DFT results

Compound	System	Functional	Remark	Energy of the transition state relative to the gas-phase reactant [eV]
reaction O2* → 2 O* on Ru(10-15) precovered with 0.6 cymene per nm²	1.69 nm² cell, cymene: p-cymene	rev-vdW-DF2	this method missed its lab check on clean surfaces' barriers; the search may have missed a lower arrangement of the layer; any barrier to entering the layer is left out	-2.79
decomposition of CH3CH2OH* into CH2CH2OH* and H* over Ir(111) with MeCp preadsorbed at 1.9 × 10¹⁴ cm⁻²	slab area 1.61 × 10⁻¹⁴ cm² per cell	rev-vdW-DF2	this method missed its lab check on clean surfaces' barriers; any barrier to entering the layer is left out	0.21
Mo(CH2CHCHCH2)3(ads) → Mo(CH2CHCHCH2)2(CH2CHCCH2)(ads) + H(ads) on Mo(110) at a NH precoverage of 9.1 nm⁻²	slab area 1.75 × 10⁻¹⁴ cm² per cell	optB88-vdW//rev-vdW-DF2	the same calculation in rev-vdW-DF2 missed its lab check on clean surfaces' barriers; the layer has a lower arrangement that the search missed; any barrier to entering the layer is left out	-0.75
formation of Zn(C2H5)* and C2H5* from Zn(C2H5)2* on the (111) facet of Rh already carrying 5.0 C2H5* per nm²	slab area 1.01 × 10⁻¹⁴ cm² per cell	optB88-vdW//rev-vdW-DF2	the same calculation in rev-vdW-DF2 missed its lab check on clean surfaces' barriers; the saddle has no imaginary mode on a rigid slab; getting through the layer probably has a higher barrier; the saddle is mainly another motion than the bond's breaking	-0.41